First-principles data

Within PBEsol on HSE06 geometries, a defect pair of titanium incorporated on the silicon sublattice and magnesium incorporated on the silicon sublattice (Ti(Si)–Mg(Si)) in 4H-SiC (4H polytype, charge 0, spin 1, on the quasi-cubic site of Si and the quasi-cubic site of Si, about C1 symmetry, nucleus: Si with 4 C at 1.86 to 1.88 Å, 1.86 Å from the atom with the most spin) (remark: the ground state is unsure) is found to have an integrated spin magnetization in the atom's Voronoi volume of 0.008 electrons.
An iridium interstitial (Ir(i)) in monoclinic HfO2 (charge +2, spin 1/2, about Ci symmetry, nucleus: Hf with 7 O at 2.04 to 2.26 Å, 3.78 Å from the atom with the most spin, mean of 2 alike) was studied in PBEsol on HSE06 geometries, where its integrated spin magnetization in the atom's Voronoi volume equals -0.001 electrons.
A defect pair of a hydrogen interstitial and a silver substitutional (H(i)–Ag(Si)) in Si-I (charge 0, spin 1, about C3v symmetry, nucleus: Si with 4 Si at 2.35 to 2.36 Å, 5.8 Å from the atom with the most spin, mean of 6 alike) was studied in r2SCAN on HSE06 geometries (remark: not fully relaxed), where its integrated spin magnetization in the atom's Voronoi volume equals 0.016 electrons.